Calculated properties

Formula; Space group; Method; Result
Ni1 Zr3; Cmcm, No. 63; r2SCAN; "interband ε2 (3 eV) 16; interband ε2 (5 eV) 9.2"
Cr3Rh2Ir3; Immm; r2SCAN; "interband ε2 (0.5 eV) 130; interband ε2 (0.75 eV) 87; interband ε2 (1 eV) 64; interband ε2 (1.25 eV) 50; interband ε2 (1.5 eV) 41; interband ε2 (2 eV) 36"
Sr2LaSe3; P-3m1; r²SCAN+rVV10; "interband ε2 (3 eV) 0.28; interband ε2 (5 eV) 6.8"
Al3 Ru1 Y10; P6₃/mmc, No. 194; r2SCAN; "interband ε2 (3 eV) 11; interband ε2 (5 eV) 4.8"
Pd2CuAu3; Cmmm; r2SCAN; "interband ε2 (3 eV) 11; interband ε2 (5 eV) 4.9"
Ga1 Nb2 Ti1; P4/mmm, No. 123; r2SCAN; "interband ε2 (3 eV) 19; interband ε2 (5 eV) 12"
Ga2 Mn1 Sc3; Cmmm, No. 65; r2SCAN; "interband ε2 (3 eV) 14; interband ε2 (5 eV) 8.7"
Ca1 Ru4 Si2; Cmmm, No. 65; r2SCAN; "interband ε2 (3 eV) 25; interband ε2 (5 eV) 7.4"
Ag7 Zn1; Fm-3m, No. 225; r2SCAN; "interband ε2 (0.5 eV) 81; interband ε2 (0.75 eV) 29; interband ε2 (1 eV) 11; interband ε2 (1.25 eV) 5.7; interband ε2 (1.5 eV) 3.5; interband ε2 (2 eV) 1.9"
Dy1 Ge2 Ni1; Immm, No. 71; r2SCAN; "interband ε2 (3 eV) 16; interband ε2 (5 eV) 12"
C2 Ta2 Zr1; Immm, No. 71; r2SCAN; "interband ε2 (3 eV) 15; interband ε2 (5 eV) 12"
Pt3 Zr1; P6₃/mmc, No. 194; r2SCAN; "interband ε2 (3 eV) 28; interband ε2 (5 eV) 12"
PuRu3C; Pm-3m; r2SCAN; "interband ε2 (3 eV) 19; interband ε2 (5 eV) 14"
CaAg2Si2; P4/nmm; r2SCAN; "interband ε2 (3 eV) 9.9; interband ε2 (5 eV) 6.4"
Ag1 Al2 Zn4; R-3m, No. 166; r2SCAN; "interband ε2 (0.5 eV) 152; interband ε2 (0.75 eV) 111; interband ε2 (1 eV) 73; interband ε2 (1.25 eV) 62; interband ε2 (1.5 eV) 41; interband ε2 (2 eV) 19"
Ca1 Rh2 Zn9; I4₁/amd, No. 141; r2SCAN; "interband ε2 (3 eV) 12; interband ε2 (5 eV) 4.9"
Au2 La2 Zn1; C2/m, No. 12; r2SCAN; "interband ε2 (0.5 eV) 105; interband ε2 (0.75 eV) 66; interband ε2 (1 eV) 47; interband ε2 (1.25 eV) 32; interband ε2 (1.5 eV) 22; interband ε2 (2 eV) 13"
Al2 Ni1 Y2; Immm, No. 71; r2SCAN; "interband ε2 (3 eV) 9.8; interband ε2 (5 eV) 9.5"
Ge1 In2 La1; P4/mmm, No. 123; r2SCAN; "interband ε2 (0.5 eV) 86; interband ε2 (0.75 eV) 66; interband ε2 (1 eV) 36; interband ε2 (1.25 eV) 28; interband ε2 (1.5 eV) 27; interband ε2 (2 eV) 20"
Co1 Pd1 Pt1 V1; I-4m2, No. 119; r2SCAN; "interband ε2 (3 eV) 22; interband ε2 (5 eV) 6.7"
Ge1 Pt2 Sr1; Pnma, No. 62; r2SCAN; "interband ε2 (3 eV) 12; interband ε2 (5 eV) 6.2"
Co1 P1 Sc2; P2₁/m, No. 11; r2SCAN; "interband ε2 (0.5 eV) 32; interband ε2 (0.75 eV) 32; interband ε2 (1 eV) 29; interband ε2 (1.25 eV) 29; interband ε2 (1.5 eV) 28; interband ε2 (2 eV) 23"
Al5 Sc4 Sr1; P4/mmm, No. 123; r2SCAN; "interband ε2 (3 eV) 11; interband ε2 (5 eV) 5.8"
Au6AlGe2; C2/m; r2SCAN; "interband ε2 (0.5 eV) 103; interband ε2 (0.75 eV) 69; interband ε2 (1 eV) 55; interband ε2 (1.25 eV) 37; interband ε2 (1.5 eV) 30; interband ε2 (2 eV) 22"